Calculated properties

With r²SCAN+rVV10, we obtain for a lone O2 molecule on free-standing graphene with an N_4-divacancy complex, i.e. 4 rim atoms replaced by N (remark: the gas bonds to the opening on its way, and may stay there; the molecule splits and forms again on the way; the molecule can also react with the sheet) a ZPE correction (permeation TS minus free-gas reference) of 0.016 eV.